First-principles data

| formula | symmetry | theory | result |
|---|---|---|---|
| monoclinic Li2NpS4Sc | P2/m | r²SCAN | magnetic moment at the Sc site 0.05 μ_B; magnetic moment at the Np site 3.56 μ_B |
| Ta2AlB6 | P6/mmm | r²SCAN | plasma frequency ωp 6.17 eV; RMS Fermi velocity 7.63 ×10⁵ m/s; ρ0 × λ 10.3 ×10⁻¹⁶ Ω m²; minimum plasma frequency 5.95 eV; largest principal plasma frequency 6.28 eV; ρ0λ along the best axis 10.1 ×10⁻¹⁶ Ω m² |
| triclinic C20H14N2O8 | P-1 | r2SCAN+rVV10 shifted to the HSE06 gap | n∞ 1.89; high-frequency dielectric constant ε∞ 3.58; index of refraction at 589 nm 2.00; birefringence Δn at long wavelengths 0.685; optical anisotropy Δn (589 nm) 0.847; threshold energy for direct absorption of 1 per micrometer 2.30 eV |
| trigonal BaBr6CdHg | P312 | r2SCAN+rVV10 | volume per atom 34.0 A^3/atom |
| tetragonal CdO4V2 | I41/a | r2SCAN+U | splitting between the top valence band and the next same-spin band 0.01 eV |
| monoclinic Ca2Mn2N3 | C2/m | r²SCAN | plasma frequency ωp 1.87 eV; RMS Fermi velocity 3.79 ×10⁵ m/s; ρ0 × λ 53.8 ×10⁻¹⁶ Ω m²; minimum plasma frequency 0.31 eV; largest principal plasma frequency 3.17 eV; ρ0λ along the best axis 18.9 ×10⁻¹⁶ Ω m² |
| orthorhombic Ag10LaZn2 | Fmmm | r²SCAN | imaginary part of the dielectric constant due to interband transitions at 3 eV 5.2; imaginary part of the dielectric constant due to interband transitions at 5 eV 4.8 |
| K2NaTlCl6 | P21/c | HSE06 | computed smallest direct gap 3.70 eV; computed band gap with SOC 3.63 eV; computed smallest direct gap including spin–orbit coupling (SOC) 3.69 eV |